Computed values

[isotropic Eliashberg theory in r²SCAN] Zr2CS MAX phase (P6_3/mmc): r2SCAN-based isotropic Migdal–Eliashberg critical temperature corrected for spin-orbit interaction where applicable = 0.0 K
[isotropic Eliashberg theory in r²SCAN] ZrZnGa2 (P4/mmm): r2SCAN-based isotropic Migdal–Eliashberg critical temperature corrected for spin-orbit interaction where applicable = 0.0 K